- Cu single atom on pristine 1H-phase TaS₂ monolayer, free-standing: RPBE on rev-vdW-DF2 geometries (remark: not checked against measurements) barrier to pass through the sheet from where it lands 3.27 eV
- amorphous HfO₂ surface at a coverage of 6.7 OH per nm², surface O atom (bonded to H and Hf, and to Al of the adsorbate; donating an H bond to O; 0.1 Å below the adsorbate-free surface's top heavy atom) beside intact adsorbed AlMe3, coverage = 0.84/nm2: r2SCAN ΔSCF on r2SCAN+rVV10 geometries (remark: its lab check passed, but had no case like this; one small patch, and a learned potential made the glass; a bond of the surface opens) core-level O 1s binding energy (from the vacuum level of the adsorbate-free surface, calibrated to one measured line) 535.88 eV, core-level O 1s binding-energy shift (relative to the substrate's own line) 1.53 eV, initial-state part of the O 1s shift (relative to the substrate's own line) 0.40 eV, final-state (screening) part of the O 1s shift (relative to the substrate's own line) 1.13 eV
- Ga₂O₃ in the amorphous state, Ga atom (neighbours O at 1.86, 1.92 and 1.94 Å; H at 1.54 Å; nearest metal Ga at 3.16 Å; 1.54 Å from the defect) at an O vacancy holding one H (charge +1; as H on metal; the missing O was bonded to 3 Ga; nearest metals Ga at 1.7 Å, Ga at 2.5 Å, Ga at 2.6 Å, Ga at 3.6 Å and Ga at 3.6 Å): r2SCAN ΔSCF (remark: not checked against measurements; a learned potential made the glass; includes a lasting rearrangement of the glass; without the cell's charged background, about 0.2 eV higher per unit of positive charge) core-level Ga 2p binding-energy shift (relative to its element's mean in the defect-free film) 0.13 eV
- a single Rh adatom at an A step (with a square microfacet), with Ge in every second site of its edge, of Rh(111): DFT-PBEsol (remark: the same calculation in r2SCAN+rVV10 missed its lab check on barriers; the adatom is metastable, as it's lower once it enters or rearranges the surface; the added element's arrangement is assumed) hopping barrier on the upper terrace 0.151 eV, hopping barrier along the step's foot 0.754 eV, barrier for descending the step by a hop, from its upper edge 0.768 eV, Ehrlich-Schwoebel barrier by a hop (descent saddle less terrace saddle) 0.358 eV, barrier for descending the step by exchange, from its upper edge 0.068 eV, Ehrlich-Schwoebel barrier by exchange (descent saddle less terrace saddle) -0.343 eV
- adsorbate-free CoSi₂(111) cut to expose an intact Si-Co-Si sandwich layer, surface Si atom (bonded to 3 Co and 3 Si, and to Al of the adsorbate; level with the adsorbate-free surface's top heavy atom) beside intact adsorbed AlEt3, coverage = 0.91/nm2: r2SCAN on r2SCAN+rVV10 geometries (remark: at best metastable, as a reacted form is lower) Bader charge of Si (ground state) 0.21 e, Bader charge of Si (with the core hole, counting its charge) -0.68 e
- zincblende aluminum arsenide, Co incorporated on the Al sublattice, overall spin moment 2 μB when the defect charge is 0, 3 μB when it is -1: HSE06 + one-dimensional multiphonon theory (remark: from an extrapolated curve; near or past the s-wave limit, so it only shows fast capture; such values missed their lab check badly, and real capture can be far faster) direct multiphonon capture cross-section at 300 K (hole capture at charge -1) 9.9e-14 cm², direct multiphonon capture cross-section at 150 K (hole capture at charge -1) 9.5e-14 cm², direct multiphonon capture cross-section at 450 K (hole capture at charge -1) 1.1e-13 cm², direct multiphonon capture coefficient at 300 K (hole capture at charge -1) 1.2e-06 cm³/s, activation energy of the capture cross-section near 300 K (hole capture at charge -1) 0.01 eV
- amorphous SiO2 with 4.1 OH per nm², reaction MoOF4 → MoOF3* + F* at a full inhibitor layer of acetic acid (bound by AcOH + OH* → C2H3O2* + H2O; 3.4 per nm²), less one molecule per cell,, 1.45 nm² cell, gas at 10 Pa: transition-state theory on optB88-vdW//r2SCAN+rVV10 (remark: not checked against measurements; one patch of a glass that a learned potential made; the product can fall back, so it assumes a further step that takes 1 s; the slab has a lower form; with estimated vibrations) log10 of the net rate per site in s⁻¹, ignoring competing reactions (250 °C) -14.5, log10 of the net rate per site in s⁻¹, ignoring competing reactions (400 °C) -14.4, log10 of the net rate per site in s⁻¹, ignoring competing reactions (550 °C) -14.3
- the Σ3 (11-1)/(-1-15)[1-10] asymmetric tilt grain boundary in bcc W: DFT-r2SCAN (remark: this method missed its lab check) grain boundary energy 1.416 J/m², excess volume per area 0.14 Å
- isolated neutral Ti–Se diatomic system, putative electronic ground state: scalar-relativistic r2SCAN highest occupied orbital energy (0.25 Å apart) -4.87 eV, highest occupied orbital energy (0.3 Å apart) -4.48 eV, highest occupied orbital energy (0.35 Å apart) -4.32 eV, highest occupied orbital energy (0.4 Å apart) -6.25 eV, highest occupied orbital energy (0.45 Å apart) -5.26 eV, highest occupied orbital energy (0.5 Å apart) -4.94 eV
- regular O site near the interface between amorphous InGaZnO₄ and amorphous SiO₂ on top of it, 2.2 Å into the amorphous InGaZnO4 from interface 2, total charge +1, reaction: O-H → H on another O, sought towards the channel's middle: HISS (remark: one path at one site in one model; not checked against measurements) forward barrier 0.75 eV
- second transition state in the aqueous cleavage of the Hf-N bond of Hf(OH)3-NH2 (a cluster model of the oxidised surface of a nitride of Hf) by HF2⁻, 3 further explicit waters, etchant at 1 mol/L, a path on which the metal first binds the new group; at this point: Hf-F forms: ωB97M-V/SMD//B3LYP-D4 Hf-N Wiberg bond order (bond to the leaving group) 0.36, intrinsic atomic orbital charge on the central Hf 1.79 e, intrinsic atomic orbital charge on the leaving N -0.81 e, Hf-F Wiberg bond order (forming bond) 0.06
- gaseous RuOI, name: iodooxoruthenium: B2GP-PLYP-D3(BJ)//ωB97X-D3(BJ) (remark: not checked against measurements; spin-contaminated; an electronic state is unsure; probably a little low, as the bonds to iodine come out too short) anion vertical detachment energy 3.66 eV
- Ir (iridium) (space group Fm3̄m), sheared along [001] on (110), cell otherwise free to relax: DFT-r2SCAN (remark: this method missed its lab check; in r2SCAN an instability sets in before the peak) ideal shear strength (first peak of the true stress) 40.6 GPa, ratio of the ideal strength to the shear modulus 0.146
- isolated iridium adatom on the (0001) surface of cobalt subjected to 1.5% tensile biaxial strain: RPBE (remark: the same calculation in r2SCAN+rVV10 missed its lab check on metal adatoms) adsorption energy from the free atom (negative if bound) -5.037 eV
- diamond cubic silicon, substitutional Te dopant next to an interstitial O atom, defect charge 0, Cs point symmetry: RPBE at r2SCAN's lattice mean distance from O to 2 Si neighbours (for the defect's O, 64-site cell, one k-point) 1.639 Å
- gas-phase ion-pair formation e⁻ + AsH2Ph → AsHPh⁺ + H⁻ + e⁻: r2SCAN-D4//ωB97X-D3(BJ) (remark: not checked against measurements) thermochemical threshold energy at 0 K 9.82 eV